| Crystal | Symmetry | System | Theory | Remark | Result |
|---|---|---|---|---|---|
| YCuPb | - | (101̄0)-oriented film, about 8 Å thick, with Au for the outermost Cu | DFT-r2SCAN | doubtful | electronic density of states near the Fermi level (within about 0.2 eV) 0.512 states/eV per atom |
| Mg4NiO5 | C2/m | - | vdW-DF-cx | - | calculated largest gap near EF 1.448 eV; calculated occupied-unoccupied gap 1.448 eV |
| UCuGe | P-6m2 | (11-20) surface, 4.1 Å film | DFT (LDA) | - | magnetization M 0.69 μ_B/atom |
| BaCa₂Au₂ | Cmc2₁, no. 36 | (110) surface, 8.3 Å film | HSE03+SOC | doubtful: it includes the strain energy of another functional's geometry | surface energy γ 0.60 J/m2 |
| ScNiP | Pnma | (010) surface, 3.7 Å film | vdW-DF3-opt2 | - | vacuum work function 3.80 eV |
| Ti₂MoAlC₂ | P6₃mc, no. 186 | neutral Al on the Ti site (3-fold site), 48-atom cell | DFT-r2SCAN | - | electronic density of states near the Fermi level (within about 0.4 eV) 0.335 states/eV per atom |
| SrIrZn2 | P63/mmc | (10-10) surface, 11.2 Å film | DFT-r2SCAN | - | electronic density of states near the Fermi level (within about 0.2 eV) 0.387 states/eV per atom |
| LiCd₂GaS₄ | I4̄2m, no. 121 | - | DFT-PBEsol | - | average electronic part of the relative permittivity 5.542; orientationally averaged refractive index in the long-wavelength limit 2.354 |
| NaCaClBr₂ | Cmcm, no. 63 | - | DFT-r2SCAN | doubtful | average electron effective mass 0.37 m_0 |
| NbCoGe | F4̄3m, no. 216 | (110) surface, 18.0 Å film | DFT-r2SCAN | - | CBM depth below vacuum 4.17 eV |
| CsHIF₇ | P1̄, no. 2 | Tl dopant on a Cs site, 1 in 4 | DFT-r2SCAN | - | calculated largest gap near EF 5.209 eV; calculated occupied-unoccupied gap 5.209 eV |
| Y2Pd3AgAl4 | P-4m2 | neutral Pd vacancy (4-fold site), 30-atom cell | MN15-L | - | electronic density of states near the Fermi level (within about 0.4 eV) 0.612 states/eV per atom |
| Ti₃GaC | Pm3̄m, no. 221 | neutral Ga self-interstitial, 40-atom cell | vdW-DF3-opt2 | - | electronic density of states near the Fermi level (within about 0.4 eV) 0.757 states/eV per atom |
| Ir3Ge | I4/mcm | - | DFT-PBEsol | - | cell volume per atom 14.1 Å³ per atom |
| Sn₂Te₅ | C2/m, no. 12 | - | DFT (LDA) | doubtful | average electron effective mass 0.16 m_0 |
| BaMg5Pt2 | Immm | (010) surface, 4.1 Å film | DFT-PBEsol | doubtful | electronic density of states near the Fermi level (within about 0.2 eV) 0.542 states/eV per atom |